Simulation summary

Sc on Cu's site at the coherent twin boundary on (111) in Cu (space group Fm-3m) was studied in DFT-r2SCAN (remark: this method missed its lab check), where its change in fault energy per 1% of sites, estimated for a dilute random solid solution equals -0.7 mJ/m².

Ag substituting for Au at an intrinsic stacking fault (ISF) on (111) in cubic gold (space group Fm-3m) was studied in r2SCAN (VASP) (remark: this method missed its lab check; no larger than its uncertainty), where its change in fault energy per 1% of sites, estimated for a dilute random solid solution equals 0.0 mJ/m².

Within DFT-r2SCAN, Fe on Ag's site at the intrinsic stacking fault on (111) in Ag (space group Fm-3m) (remark: this method missed its lab check; an electronic state is unsure) is found to have a change in fault energy per 1% of sites, estimated for a dilute random solid solution of 0.8 mJ/m².

Within DFT-r2SCAN, substitutional Si solute on the Rh site at a coherent (111) twin boundary in cubic rhodium (space group Fm-3m) (remark: this method missed its lab check) is found to have a change in fault energy per 1% of sites, estimated for a dilute random solid solution of -5.2 mJ/m².